interstitial H near the interface of SiO2 on Si0.5Ge0.5(001) strained to Si (8.6 Å into the Si0.5Ge0.5 from interface 1, bonded to 1 Ge + 1 Si at charge +1, bonded to 1 Si at charge -1) was studied in HSE06 (remark: one site in one model; includes a wider rearrangement of the stack; this method missed its lab check), where its thermodynamic charge-state transition energy (+1/-1) from the valence band top of Si₀.₅Ge₀.₅ equals 0.25 eV, its depth of the (+1/-1) level below the Si₀.₅Ge₀.₅ conduction band minimum equals 0.48 eV, its E_t − E_v (+1/-1), a-SiO₂ equals 4.22 eV and its trap level (+1/-1) below E_C of a-SiO₂ equals 3.25 eV.